{"formula": "lead zirconate (PbZrO3)", "sg": "No. 32", "xc": "r2SCAN meta-GGA", "C11 [GPa]": 185, "C12 [GPa]": 72.4, "C13 [GPa]": 99.2, "C22 [GPa]": 219, "C23 [GPa]": 84.4, "C33 [GPa]": 178}
{"formula": "Sr6GaN5", "sg": "No. 193", "xc": "r2SCAN meta-GGA", "magnitude of the Ga quadrupole coupling constant [MHz]": 86.5, "Ga NQR frequency ν_NQR (highest line) [MHz]": 43.3}